Computed values

compound; symmetry; theory; result
La₂Y₃Mg; P1̄; DFT (r2SCAN); "second-order elastic constant C24 1.3 GPa; second-order elastic constant C25 -3.3 GPa; second-order elastic constant C26 -1.7 GPa; second-order elastic constant C34 -2.3 GPa; second-order elastic constant C35 -0.6 GPa; second-order elastic constant C36 4.6 GPa"
RbTlAgCl₆; C2; r²SCAN+rVV10; abs(m_spin) on Ag (SOC) 0.40 Bohr magnetons
Mg₃Pd₂AuIn₃; P6̄2m; DFT (r2SCAN); "Pd 4d partial density of states at the Fermi level per eV per Pd atom 0.12; Au 5d partial density of states at the Fermi level per eV per Au atom 0.038; In 5s partial density of states at the Fermi level per eV per In atom 0.054; In 5p partial density of states at the Fermi level per eV per In atom 0.37"
SrAg₂Al₂; I4/mmm; DFT (r2SCAN); "ratio of absorption cross-section to particle volume for a small sphere suspended in water at wavelengths of 400 to 700 nm 31 μm²/μm³; ratio of absorption cross-section to particle volume for a small sphere suspended in water at wavelengths of 700 to 1350 nm 4.0 μm²/μm³"
Ca₂RuPt₃Ge₄; P4̄m2; DFT (r2SCAN); "unscreened Drude plasma energy 4.05 eV; lowest of the three principal unscreened plasma energies 2.77 eV; lowest-energy plasmon 14.77 eV; localised surface plasmon Q factor (−ε1/ε2) for 633 nm light 0.23; αs (opaque sample) 41 %; fraction of daylight transmitted by a 10-nm-thick film 27 %"
Sr₂NiTeO₆; I4/m; r²SCAN+U; abs(m_spin) on Ni (SOC) 1.71 Bohr magnetons
V₄W₃Fe; P4/mmm; DFT (r2SCAN); net magnetic moment μ 0.0 μ_B/atom
Sc₆TeSe₃S₂; C2/m; DFT (r2SCAN); "Re(ε) at 633 nm -4.7; absorptive part ε2 of the complex permittivity for 633 nm light 5.8"
cubic stannic oxide; Pa3̄; DFT (r2SCAN); "second-order elastic constant C11 377 GPa; second-order elastic constant C12 156 GPa; second-order elastic constant C44 122 GPa"
Sr3Fe2ScO9; P-3m1; r²SCAN+U; "Re(ε) at 633 nm 3.8; absorptive part ε2 of the complex permittivity for 633 nm light 3.8"
Y4GeO8; Pnma; DFT (r2SCAN); volume per atom 14 Å3/atom
Ra3Sc2S6; I4/mmm; r²SCAN+rVV10 shifted to the HSE06 gap; "refractive index at 589 nm (E ⊥ c) 2.45; real part of the refractive index for E ∥ c at 589 nm 2.35"